Calculated properties

Compound & Symmetry & Theory & ΔE$_{mix}$ vs. Amm2 Ga$_{3}$AlSb$_{4}$ and Amm2 Ga$_{3}$AlAs$_{4}$ [meV per atom] \\
\hline
AlGa$_{3}$SbAs$_{3}$ & Amm2, #38 & DFT-PBEsol & 34.96 \\